According to r2SCAN+rVV10, a zero-bias MIM junction of FE Hf₀.₅Zr₀.₅O₂(111) (Pca2_1) with Ru(0001) on both sides (6 cation planes thick, ordered alloy, hcp Ru strained to fit the film, abrupt single-domain model, polarization counted from cubic fluorite, with Ta in place of all the outermost cations and 1/2 O added for each outermost cation at its top interface, polarized away from the top interface, at the interface that the polarization points toward) (remark: not checked against measurements) has an areal density of contacts from the film's O to the electrode's Ru of 6.6 per nm², a shortest length of contacts from the film's O to the electrode's Ru of 2.04 Å, a mean length of contacts from the film's O to the electrode's Ru of 2.09 Å, an areal density of contacts from the film's Zr to the electrode's Ru of 17.7 per nm², a shortest length of contacts from the film's Zr to the electrode's Ru of 2.92 Å and a mean length of contacts from the film's Zr to the electrode's Ru of 3.38 Å.